Simulation summary

We ran r2SCAN meta-GGA on Ag1 Co3 Nb1 Ni1 (#160) (remark: doubtful) and found that its orbital moment of the most magnetic element is 0.070 μB and its energy of mixing from NbCo4Ag and NbNi4Ag in the F-43m structure is 8.682 meV/atom. When L12 PtNi3 (Pm-3m) is calculated with DFT-LDA, the orbital moment of the most magnetic element is 0.011 μB. We ran DFT (PBEsol) on Cl6 Li1 Mn2 Na1 (#146) and found that its orbital moment of the most magnetic element is 0.003 μB, its energy of mixing from NaMnCl3 and LiMnCl3 in the R-3 structure is 4.737 meV/atom, its Poisson's ratio (Hill average) is 0.323, its longitudinal speed of sound in a polycrystal is 4.243 km/s, its transverse speed of sound in a polycrystal is 2.168 km/s and its elastic Debye temperature is 261.3 K.